TiNbN2 in P4/mmm, +1.6% biaxial strain in the (110) plane; r2SCAN meta-GGA; strain normal to the (110) plane -0.585 %
HfNbO8Zr2 in P-4m2, #115, -3% isotropic strain within the (110) plane; DFT (PBEsol); strain normal to the (110) plane 1.477 %
SbSmTe in P4/nmm, #129, +2% isotropic strain within the (110) plane; DFT (PBE); strain normal to the (110) plane -0.586 %
ordered Ta0.5Nb0.5C in P4/mmm, #123, -0.75% isotropic strain within the (110) plane; DFT (PBEsol); strain normal to the (110) plane 0.231 %